DFT results

## Sr<sub>4</sub>Zr<sub>3</sub>O<sub>10</sub> (Pbca)
HSE06 results
theoretical smallest valence-to-conduction band separation at the same k-point: 5.36 eV

## CuAl<sub>2</sub>GeSiAs<sub>5</sub> (C2)
HSE06 results
theoretical smallest valence-to-conduction band separation at the same k-point: 1.35 eV
ρ: 4.48 g/cm³
energy above the convex hull of competing phases: 15 meV/atom

## ZnGeSe3 (I-42d)
HSE06 results
theoretical smallest valence-to-conduction band separation at the same k-point: 1.81 eV

## CuZn<sub>3</sub>InS<sub>5</sub> (P1)
r2SCAN results
theoretical smallest valence-to-conduction band separation at the same k-point: 1.31 eV